Within DFT (r2SCAN), a (010)-oriented surface of VCo2B4 (vanadium cobalt boride) (space group Immm, #71) (spin-restricted) is found to have a specific surface energy of 2.80 J/m2.
A (40-41)-oriented surface of In4TiO8 (indium titanium oxide) (space group R3, #146) was studied in DFT (r2SCAN), where its specific surface energy equals 0.98 J/m2.
Within DFT (r2SCAN), a (311)-oriented surface of LaY7N8 (lanthanum yttrium nitride) (space group Fm-3m, #225) is found to have a specific surface energy of 1.78 J/m2.
Within r2SCAN+rVV10, the (120) surface of CsRb3Cd4Cl12 (space group Pm) is found to have a specific surface energy of 0.35 J/m2.
Within DFT (r2SCAN), a (101)-oriented surface of Na3VO4 (sodium vanadium oxide) (space group P-1, #2) is found to have a specific surface energy of 0.41 J/m2.
Within r2SCAN+U, a (1-11)-oriented surface of Al3VO6 (aluminum vanadium oxide) (space group P-1, #2) is found to have a specific surface energy of 1.70 J/m2.
The (10-14) surface of SrHf(BO3)2 (space group R-3) was studied in DFT (r2SCAN), where its specific surface energy equals 0.89 J/m2.
monoclinic Sr2CdWO6 (010) was studied in DFT (r2SCAN), where its specific surface energy equals 1.02 J/m2.